DFT results

* isolated slab with 8 metal-atom layers built from bulk ferroelectric Pca21 ZrO$_{2}$ in the (101) orientation, polar axis: c, adsorbed H$_{2}$O: 5 per face, cell area: 37 Å²: r2SCAN+rVV10 (remark: not checked against measurements; it may have no barrier to the lower form; some molecules are loosely bound and turn easily; sensitive to the arrangement of H; only metastable; the k-mesh can miss a band edge) ionisation energy (polarization's positive face) 3.92 eV, ionisation energy (polarization's negative face) 7.50 eV, electron affinity (polarization's positive face) 0.81 eV, electron affinity (polarization's negative face) 4.39 eV, calculated band gap (counting any surface states) 3.1 eV